SrLi$_2$S$_2$ [P-3m1, #164] / PBEsol on HSE06 bands + spin-orbit coupling / electron mobility averaged over all directions at 300 K 25.95 cm²/(V s) / basal-plane electron mobility at 300 K 35.15 cm²/(V s) / electron mobility along the c axis at 300 K 7.563 cm²/(V s)